Computed values

ZrCrN2 (P4/mmm) by r²SCAN → total magnetic moment per atom 0.78 μB/atom
Nb1 O5 Ta1 (Pm), [100] axis strained uniaxially by -1% by HSE06@PBE → calculated smallest direct gap 4.288 eV
Ca1 O6 Pb2 Sr1 (P4/mmm) by GGA-PBEsol → D$_{calc}$ 7.077 g/cm^3, average nearest-neighbor distance 2.280 Å, a-axis lattice constant 5.960 Å, c 4.215 Å, average nearest-neighbor distance at the 6-coordinate Pb site 2.107 Å
ordered W$_{0.5}$Mo$_{0.5}$Te$_{2}$ (P$\bar{3}$m1) by rev-vdW-DF2 → V/N 25.6 Å³/atom
S1 Se1 Sn1 (P2$_{1}$/m) by rVV10 → V/N 25.4 Å³/atom
Ge1 Sc4 Te7 (P$\bar{3}$m1), -0.8% (0001) biaxial strain by rev-vdW-DF2 → V/N 28.9 Å³/atom
Ga2 Se1 Te2, two-dimensional (2D) nanosheet, constrained to the Sb$_{2}$SeTe$_{2}$ lattice by GGA-PBEsol (remark: doubtful) → D(E) averaged from about 0.2 eV below to about 0.2 eV above E$_{F}$ 0.650 states/eV per atom
Al1 As6 Ga5 (P3m1) by rev-vdW-DF2 → formation energy from the elements -0.34 eV per atom